Calculated properties

Formula & Symmetry & Theory & Result \\
\hline
PtPd₂Cr & P4/mmm & r2SCAN + spin-orbit coupling & m_orb(Cr) for M ∥ c 0.062 Bohr magnetons; Cr orbital magnetic moment (spin quantization axis along a) 0.037 Bohr magnetons \\
NiFeV₂ & P4/mmm & r2SCAN + spin-orbit coupling & m_orb(Fe) for M ∥ c 0.037 Bohr magnetons; Fe orbital magnetic moment (spin quantization axis along a) 0.034 Bohr magnetons \\
PtCo₂Hf₂ & P4/mbm & r2SCAN + spin-orbit coupling & m_orb(Hf) for M ∥ c -0.011 Bohr magnetons \\
FeGe & I4/mmm & r2SCAN + spin-orbit coupling & m_orb(Fe) for M ∥ c 0.049 Bohr magnetons; Fe orbital magnetic moment (spin quantization axis along a) 0.060 Bohr magnetons \\
CoNi8Ir2 & C2/m & r2SCAN + spin-orbit coupling & Co orbital magnetic moment (spin quantization axis along [0.64 0 1]) 0.071 Bohr magnetons; Ir orbital magnetic moment (spin quantization axis along [0.64 0 1]) 0.086 Bohr magnetons; orbital moment μ_L of Ir for b-axis magnetisation 0.090 Bohr magnetons \\
MnAsSe & Pmn2₁ & r2SCAN + spin-orbit coupling & orbital moment μ_L of Mn for b-axis magnetisation 0.021 Bohr magnetons; orbital moment μ_L of As for b-axis magnetisation 0.010 Bohr magnetons; m_orb(Mn) for M ∥ c 0.017 Bohr magnetons; m_orb(As) for M ∥ c 0.006 Bohr magnetons \\
TcCu₂I₆ & R3̄ & r2SCAN + spin-orbit coupling & Tc orbital magnetic moment (spin quantization axis along [0.28 0.02 1]) 0.087 Bohr magnetons; I orbital magnetic moment (spin quantization axis along [0.28 0.02 1]) 0.001 Bohr magnetons; Tc orbital magnetic moment (spin quantization axis along [1 0.77 −0.02]) 0.126 Bohr magnetons; I orbital magnetic moment (spin quantization axis along [1 0.77 −0.02]) -0.003 Bohr magnetons \\
Pd₉Fe₂Te & P4/mmm & r2SCAN + spin-orbit coupling & m_orb(Fe) for M ∥ c 0.054 Bohr magnetons; orbital moment μ_L of Fe with magnetisation parallel to [110] 0.062 Bohr magnetons \\
IrRh₂Mn & I4/mmm & r2SCAN + spin-orbit coupling & m_orb(Mn) for M ∥ c 0.050 Bohr magnetons; Mn orbital magnetic moment (spin quantization axis along a) 0.045 Bohr magnetons \\
GaFeZr₄ & P4/mcc & r2SCAN + spin-orbit coupling & Zr orbital magnetic moment (spin quantization axis along a) -0.007 Bohr magnetons; Fe orbital magnetic moment (spin quantization axis along a) 0.041 Bohr magnetons \\
MnNi₂Se₆ & C2/m & r2SCAN + spin-orbit coupling & orbital moment μ_L of Ni with magnetisation parallel to [301] 0.005 Bohr magnetons; orbital moment μ_L of Mn with magnetisation parallel to [301] 0.027 Bohr magnetons; orbital moment μ_L of Mn for b-axis magnetisation 0.021 Bohr magnetons \\
Al₃FeV₁₂ & Pmmm & r2SCAN + spin-orbit coupling & Fe orbital magnetic moment (spin quantization axis along a) 0.033 Bohr magnetons; m_orb(Fe) for M ∥ c 0.035 Bohr magnetons \\